First-principles data

r²SCAN+rVV10 predicts that a Zr atom (in C7H12NOZr; bonded to O, N and 5 C, and to 2 O of the surface) of the adsorbed product of the step O-Zr(C5H5)(NMe2)2* + H2O → O-Zr(C5H5)(NMe2)(OH)* + HNMe2 (earlier: ZrCp(NMe2)3 binds at O-H and loses NMe2 as HNMe2) on amorphous InGaZnO₄ surface with OH at an areal density of 6.9 nm⁻² (surface coverage 0.86 nm⁻²) (remark: one small patch, and a learned potential made the glass; the surface is metastable, as it has a lower form; the product may have lower forms) has a bond length Zr-O of 1.98 Å, a bond length Zr-N of 2.40 Å, a shortest bond length Zr-C of 2.56 Å, a longest bond length Zr-C of 2.59 Å, a shortest bond length Zr-O (to the surface) of 2.08 Å and a longest bond length Zr-O (to the surface) of 2.11 Å.